Computed values

Crystal & Symmetry & Case & Functional & Remark & Result \\
\hline
α-quartz SiO2 & P3221 & As on Si's site next to S on O's site, in its lowest form at each charge & r2SCAN & the supercell may bias an open shell's anisotropy; not checked against measurements & slope of the formation energy with tensile biaxial strain in the (001) plane (charge 0) -103 meV/%; slope of the formation energy with tensile strain under uniaxial stress along [100] (charge 0, minimum over orientations) -58 meV/%; slope of the formation energy with tensile strain under uniaxial stress along [100] (charge 0, maximum over orientations) -33 meV/% \\
Sc(Me-amd)3 adsorbed on Al/Sc-terminated Al3Sc(111) precovered with 6.9 CH3 per nm² & - & 2.03 nm² cell, Me-amd: N,N'-dimethylacetamidinate & RPBE//rev-vdW-DF2 & the same calculation in rev-vdW-DF2 missed its lab check on clean surfaces; it binds differently on the clean surface & change in adsorption energy from the clean surface (positive if weaker) 0.70 eV \\
non-crystalline In–Ga–Zn oxide with [In]:[Ga]:[Zn] = 2:1:2 & - & O atom (neighbours Ga at 1.88 Å (which has 4 O), Zn at 1.92 Å (3 O), In at 2.06 Å (4 O); 2.83 Å from the defect) at an O vacancy (charge +2; the missing O was bonded to 2 In and 1 Zn; nearest metals In at 2.2 Å, In at 2.3 Å, Zn at 2.5 Å, Zn at 2.9 Å and Ga at 3.5 Å) & r²SCAN with a full core hole & such values missed their lab check; a learned potential made the glass & shift of the onset of the O K-edge absorption (relative to the same atom without the defect) -0.05 eV; shift of the centroid of the O K-edge absorption (relative to the same atom without the defect) -0.07 eV \\
amorphous GaZnO_x (Ga/Zn = 1/2) & - & Zn atom (neighbours O at 1.89, 1.95, 1.95 and 2.02 Å; nearest metal Zn at 2.75 Å), melt-quench model no. 7, without defects & LAK ΔSCF on r²SCAN geometries & not checked against measurements; a learned potential made the glass & core-level Zn 2p binding-energy shift (relative to its element's mean in the defect-free film) 0.14 eV \\
hydroxyl-terminated α-Al$_{2}$O$_{3}$(0001) at a bridging OH coverage of 15.3 nm⁻² & - & surface O atom (bonded to H, and to Mo of the adsorbate; donating an H bond to O; 0.9 Å above the adsorbate-free surface's top heavy atom) beside reacted MoCl5 (turned into Cl5HMoO (with OH from the slab, with no bond to the surface)), surface concentration Γ = 0.73 nm⁻² & r²SCAN on r²SCAN+rVV10 geometries & other products may be lower & Bader charge of O (ground state) -1.19 e; Bader charge of O (with the core hole, counting its charge) -0.80 e \\
P vacancy-F complex in the near-interface region of Al$_{2}$O$_{3}$ on In-terminated (001) InP & - & 2.0 Å deep in InP, from interface 1 at its cation-terminated top (001) face bordering Al$_{2}$O$_{3}$ & r2SCAN & one site in one model; shallow levels aren't counted; includes a wider rearrangement of the stack; its depth differs with its charge & stable charge with the Fermi level at the VBM of InP 2 e; stable charge with the Fermi level at the CBM of InP 0.00 e \\
the gas-phase dissociation Mo(acac)3 → Mo(acac)2 + acac & - & acac: acetylacetonato & ωB97M-V//ωB97X-D3(BJ) & not checked against measurements & bond dissociation energy at 0 K 4.08 eV \\
reaction Al(CH3)3* → Al(CH3)2* + CH3* on Rh(111) precovered with 1.3 hfac per nm² & - & 1.57 nm² cell, hfac: hexafluoroacetylacetonate & harmonic transition-state theory on r²SCAN+rVV10//rev-vdW-DF2 & the same calculation in rev-vdW-DF2 missed its lab check on clean surfaces' barriers; an adsorbed state may be short-lived; the slab's lower magnetic state isn't used; may be too fast, as any rise to the separated fragments isn't counted & log10 of the forward rate constant in s⁻¹ (200 °C) 10.5; log10 of the forward rate constant in s⁻¹ (300 °C) 10.9; log10 of the forward rate constant in s⁻¹ (400 °C) 11.2 \\
the reaction SiH3Cl* → SiH3* + Cl* on Ni/Si-terminated NiSi(111) precovered with 1.9 (Cp) per nm² & - & 1.54 nm² cell & RPBE//rev-vdW-DF2 & an adsorbed state may be short-lived; the reactant is unbound in this method, so this means little & activation barrier from the adsorbed reactant 0.26 eV \\
4H-carborundum & No. 186 & Al-for-Si substitution neighboring a C-on-Si antisite, 4H polytype, charge 0, spin 1/2, on the quasi-cubic site of Si and the quasi-cubic site of Si, about C1 symmetry, nucleus: C with 1 C at 1.68 Å and 3 Si at 1.93 to 1.94 Å, 2.6 Å from the atom with the most spin & r²SCAN on HSE06 geometries & - & net spin on the atom (in its Voronoi cell) 0.052 electrons \\
Ti diffusion along the coincidence interface of Ru(0001) with two sheets of graphene & - & 13:16 coincidence cell, 13.9° rotation, graphene strained -1% and -1% & RPBE+D4 & the same calculation in r2SCAN missed its lab check; an idealized interface; its electronic state is unsure; its dispersion energy is unsure & activation energy including any defect formation (along [2-1-10]) 3.21 eV; activation energy including any defect formation (along [01-10]) 3.21 eV; activation energy in the easiest direction minus the bulk's -2.22 eV; activation energy in the easiest direction minus the bulk's, plus the segregation energy -2.86 eV \\
a-Al$_{3}$O$_{3}$N & - & reaction Al-N + NH3 → Al-NH2 + H-N of one molecule with one Al-N bond, at one 2.04 Å bond picked for a low transition state, with the attacked Al bonded to 1 O and 3 N, and the leaving N to 4 Al at angles of 107°, 110° and 112° to the bond, with the molecule beside it, before it reacts & r²SCAN+rVV10 & a learned potential made the glass; other bonds change too & distance from the attacked Al to the leaving N 2.09 Å; distance from the attacked Al to the molecule's N 3.46 Å; distance from the molecule's N to the transferred H 1.02 Å; distance from the leaving N to the transferred H 3.49 Å \\
rutile titania & No. 136 & Ni-for-Ti substitution, charge +1, spin 1/2, about C1 symmetry, nucleus: O with 1 Ni at 1.85 Å and 2 Ti at 1.93 to 2.00 Å, 3.71 Å from the atom with the most spin & HSE06 & this charge is never the stable one; the ground state is unsure & principal ¹⁷O hyperfine value (smallest in size) 0.74 MHz; principal ¹⁷O hyperfine value (middle in size) 3.19 MHz; principal ¹⁷O hyperfine value (largest in size) 11.2 MHz; core-polarization part of the isotropic ¹⁷O hyperfine coupling -1.72 MHz \\
amorphous GaZnO_x (Ga/Zn = 5/1) & - & Ga atom (bonded to 5 O; to 4 O without the defect; 3.84 Å from the defect) at an O vacancy holding one H (charge -1; as H on metal; the missing O was bonded to 2 Ga and 1 Zn; nearest metals Ga at 1.6 Å, Ga at 1.6 Å, Zn at 2.3 Å, Ga at 2.9 Å and Ga at 3.1 Å) & HSE06 on r²SCAN geometries & such values missed their lab check; a learned potential made the glass; metals trap two of the electrons & quadrupole coupling C_Q of ⁷¹Ga 11.4 MHz \\
m-hafnium dioxide & - & Sc-for-Hf substitution neighboring a Zr-for-Hf substitution, charge +1, spin 1, about C1 symmetry, nucleus: Zr with 7 O at 2.04 to 2.28 Å, part of the defect, 4.53 Å from the atom with the most spin & r²SCAN on HSE06 geometries & the isotropic part is numerically unsure by about 3 MHz; the isotropic part lacks core polarization; in a test radical the isotropic part was over 25% off the all-electron value & isotropic ⁹¹Zr hyperfine coupling a 1.05 MHz \\
amorphous In-Ga-Zn oxide (In:Ga:Zn = 10:1:1) & - & O atom (bonded to 3 In at 2.09 to 2.21 Å) (the higher in coupling of 2 such), defect-free, quenched sample 5 & r2SCAN & such values missed their lab check; a learned potential made the glass & quadrupole coupling C_Q of ¹⁷O 4.73 MHz; field-gradient asymmetry η 0.84 \\
the reaction CH2CHCHC* → CHCHCHC* + H* on Si-terminated HfSi(210) (axes b < c < a) & - & - & harmonic transition-state theory on RPBE//rev-vdW-DF2 & - & log10 of the forward rate constant in s⁻¹ (200 °C) 1.9; log10 of the forward rate constant in s⁻¹ (300 °C) 3.9; log10 of the forward rate constant in s⁻¹ (400 °C) 5.2; log10 of the backward rate constant in s⁻¹ (300 °C, per site at unit coverages) 4.7 \\
initially clean Au(111) after adsorption of 10.3 F atoms per nm² & - & removal of one surface atom as AuF3(g), 0.87 nm² supercell & RPBE//r²SCAN+rVV10 & not checked against measurements; a rebuilt layer, which a real surface needn't reach; an upper bound & removal energy (at the easiest site found, with any ligands taken from the surface) 1.37 eV \\
HfZrO4 & Pc & C on O's site next to Ga on Hf's site, polar orthorhombic phase, Hf and Zr in alternate (001) planes, charge +1, on the O site with 2 Hf at 2.12 to 2.24 Å and 2 Zr at 2.15 to 2.26 Å, atom: C with 2 O at 1.46 to 1.50 Å, 1 Ga at 1.93 Å and 2 Zr at 2.36 to 2.79 Å, part of the defect & r2SCAN & - & Bader charge of C (ground state) 0.12 e \\
amorphous InGaO_x (In/Ga = 1/1) & - & O atom (bonded to 2 In and 2 Ga; 3.00 Å from the defect) at interstitial H (charge -1; as a hydroxyl; nearest metals In at 2.4 Å, Ga at 2.6 Å, In at 2.8 Å, Ga at 3.1 Å and Ga at 3.3 Å) & r2SCAN & not checked against measurements; a learned potential made the glass; metals trap two of the electrons, and in HSE06 such forms are almost never as stable as charge +1; without the cell's charged background, about 0.2 eV higher per unit of positive charge; with the core hole its sign may differ & initial-state O 1s binding-energy shift (relative to its element's mean in the defect-free film) -0.26 eV; initial-state O 1s binding-energy shift (relative to the same atom without the defect) 0.13 eV \\
wolfram & No. 223 & Mn interstitial defect & RPBE on r²SCAN geometries & not checked against measurements & solution energy (against bulk Mn) 4.73 eV \\
aqueous cleavage of the Si-N bond of SiCl(OH)2-NHSiH3 (a cluster model of nitride with leftover Cl) by H3PO4 with H3O⁺ & - & 3 additional explicit water molecules, 1 M preassociated etchant, associative pathway & ωB97M-V/SMD//B3LYP-D4 & this method missed its lab check; ωB97M-V's Si-N barriers are far below those from measured etch rates & gas-phase electronic part of the Gibbs energy barrier at 25 °C -59.7 kJ/mol; continuum solvation part of the Gibbs energy barrier at 25 °C 9.0 kJ/mol; zero-point part of the Gibbs energy barrier at 25 °C 21.1 kJ/mol; thermal enthalpy part of the Gibbs energy barrier at 25 °C -3.7 kJ/mol; entropic (-TΔS) part of the Gibbs energy barrier at 25 °C 66.2 kJ/mol \\
Ru(0001)-(2×2) with 0.25 ML of O in hcp sites & - & N atom (bonded to O and Co) of intact adsorbed Co(CO)3(NO), surface concentration Γ = 0.99 nm⁻² & r²SCAN ΔSCF on r²SCAN+rVV10 geometries & its lab check passed, but had no case like this & core-level N 1s binding energy (from the Fermi level, calibrated to one measured line) 400.37 eV \\
tetragonal HfO$_{2}$:Sc,P (P42/nmc, 3.12% Sc and 3.12% P relative to all cations) & - & cell and ions relaxed to zero stress, single Hf$_{30}$ScPO$_{64}$ SQS cell & r2SCAN & the same calculation in r2SCAN+rVV10 missed its lab check; the tetragonal cell is distorted, and is tetragonal only on average; the cell is held, and may deform if free; linear only in small fields & mean static permittivity (at fixed strain) 44.5; lowest principal static permittivity (at fixed strain) 21.1; middle principal static permittivity (at fixed strain) 51.6; highest principal static permittivity (at fixed strain) 60.7 \\
amorphous Si$_{2}$N$_{2}$O with 1.7 NH$_{2}$/nm², 3.4 OH/nm² and 3.4 NH/nm², after uptake of 3.4 HF/nm² & - & removal of one surface atom as NH3(g), 1.18 nm² supercell & HSE06//r²SCAN+rVV10 & not checked against measurements; a rebuilt layer, which a real surface needn't reach; an upper bound; one patch of a glass that a learned potential made; the starting surface has a lower form & removal energy (at the easiest site found, with any ligands taken from the surface) 0.50 eV \\
CaF2 & Fm-3m & Na on Ca's site next to O on F's site, charge +2 & r2SCAN & such values missed their lab check, which had only other elements; HSE06 may give another structure & initial-state F 1s binding-energy shift from the perfect crystal (one atom 2.0 Å from the defect's centre, the lower in value of 2 sorts there) 3.70 eV; initial-state F 1s binding-energy shift from the perfect crystal (one atom 2.0 Å from the defect's centre, the higher in value of 2 sorts there) 3.81 eV; initial-state F 1s binding-energy shift from the perfect crystal (one atom 2.2 Å from the defect's centre) 6.96 eV; initial-state F 1s binding-energy shift from the perfect crystal (one atom 2.4 Å from the defect's centre) 0.78 eV; initial-state F 1s binding-energy shift from the perfect crystal (mean over 2 atoms 3.0 Å from the defect's centre) 0.63 eV; initial-state Ca 2p binding-energy shift from the perfect crystal (mean over 2 atoms 3.3 Å from the defect's centre) 1.01 eV \\
wurtzite ZnS with Cd on 4.17% of the cation sites & - & stress-free, one quasi-random Zn46Cd2S48 cell, lowest unconstrained path found for polarization reversal in 48 formula units & r2SCAN & not checked against measurements & switching barrier 78.4 meV per formula unit \\
cubic gallium(III) arsenide & - & Sb$_{i}$ diffusion, path: the lowest for long-range travel, charge +1 & HSE06 & - & migration barrier 0.94 eV \\
elemental silicon-I & - & substitutional Zn neighboring a F interstitial defect, ground-state configuration in each charge state & HSE06 & - & change in formation energy at a hydrostatic volume change of -1.5% (charge -1, Fermi level at the valence band top) 144 meV; change in formation energy at a hydrostatic volume change of +1.5% (charge -1, Fermi level at the valence band top) -145 meV; change in formation energy at +2% biaxial strain in the (001) plane in the most favourable orientation (charge -1, Fermi level at the valence band top) -441 meV; change in formation energy at -1% strain under uniaxial stress along [110] in the most favourable orientation (charge -1, Fermi level at the valence band top) -52 meV; change in formation energy at +1% strain under uniaxial stress along [110] in the most favourable orientation (charge -1, Fermi level at the valence band top) -139 meV \\
the gas-phase protolysis GaF3 + (CH3)2NNH2 → Ga(CH3N(CH3)NH)F2 + HF & - & - & collision-limit rate theory on ωB97M-V//ωB97X-D3(BJ) & this method missed its lab check on rates; no saddle was found, and the real rate may be far lower; the pair may be trapped as a complex & log10 of an upper bound on the reaction probability per collision (100 °C, high-pressure limit) -4.4; log10 of an upper bound on the reaction probability per collision (200 °C, high-pressure limit) -3.8; log10 of an upper bound on the reaction probability per collision (300 °C, high-pressure limit) -3.3; log10 of an upper bound on the reaction probability per collision (400 °C, high-pressure limit) -3.0 \\
single H substituting for one O in amorphous In–Sn oxide of composition In:Sn = 5:1 & - & site average & DD-PBE0 & a learned potential made the glass; not checked against measurements & reaction energy per H of filling the vacancy from H2 gas (negative if favourable) (charge 0 when empty and +1 when filled, Fermi level at the conduction band minimum) -0.66 eV; reaction energy per H of filling the vacancy from H2 gas (negative if favourable) (charge +2 when empty and +1 when filled, Fermi level at the conduction band minimum) 0.12 eV \\
amorphous InZnO_x (In/Zn = 1/2) & - & Zn atom (bonded to 4 O; 2.49 Å from the defect) at an O vacancy with one H 4.2 Å away (charge -1; as H on metal; the missing O was bonded to 2 In and 2 Zn; the metals nearest to the vacant site are In at 1.6 Å, Zn at 2.0 Å, Zn at 2.5 Å, In at 3.1 Å and Zn at 3.3 Å) & r2SCAN & not checked against measurements; a learned potential made the glass; it may ionize in a larger cell; metals trap two of the electrons, and in HSE06 such forms are almost never as stable as charge +1; without the cell's charged background, about 0.2 eV higher per unit of positive charge; with the core hole its sign may differ & initial-state Zn 1s binding-energy shift (relative to its element's mean in the defect-free film) -0.19 eV; initial-state Zn 1s binding-energy shift (relative to the same atom without the defect) -0.31 eV \\